GGA-PBEsol run on RhCo (110) (space group I41/amd), film thickness 9.0 Å finished: electron work function = 4.56 eV
GGA-PBEsol run on FePt5Zn4 (110) (space group P4/mmm), film thickness 4.0 Å finished: electron work function = 5.00 eV
HSE run on YNiIn (10-10) (space group P-62m), film thickness 6.4 Å finished: electron work function = 2.94 eV
GGA-PBEsol run on Ca6IrAg5 (space group Cmmm), (100) surface, 7.6 Å film finished: electron work function = 3.00 eV
r²SCAN run on Y3Ge2Si2 (001) (space group C2/m), film thickness 20.0 Å finished: electron work function = 2.94 eV
GGA-PBEsol run on Co2Pt (space group C2/m), (100) surface, 15.4 Å film finished: electron work function = 4.84 eV
DFT-LDA run on Hf4CN (010) (space group Cmmm), film thickness 11.3 Å finished: electron work function = 2.99 eV
MS0 run on AgAuCuSn (100) (space group P21/m), film thickness 10.2 Å finished: electron work function = 4.41 eV
GGA-PBEsol run on Mg5HfAg4 (110) (space group P4/mmm), film thickness 4.5 Å finished: electron work function = 3.72 eV
r²SCAN run on Ba8La (100) (space group I4/mmm), film thickness 19.0 Å finished: electron work function = 2.36 eV
HSE run on MoIr2 (001) (space group I41/amd), film thickness 17.3 Å finished: electron work function = 5.15 eV
HSE run on CaMgYZn (space group P4mm), (110) surface, 5.0 Å film finished: electron work function = 3.02 eV
r²SCAN run on Mo2VO6 (001) (space group P42/mnm), film thickness 12.5 Å (remark: doubtful: the cell's symmetry or starting geometry may have kept it from a lower structure) finished: electron work function = 4.39 eV
HSE run on FeRh2Al8 (001) (space group Immm), film thickness 10.7 Å (remark: not the ground state) finished: electron work function = 4.58 eV
GGA-PBEsol run on La6Sn3O2 (101) (space group I4/mmm), film thickness 14.3 Å finished: electron work function = 2.27 eV
MS-B86bl run on Au2Al (001) (space group Pnma), film thickness 8.9 Å (remark: doubtful) finished: electron work function = 4.63 eV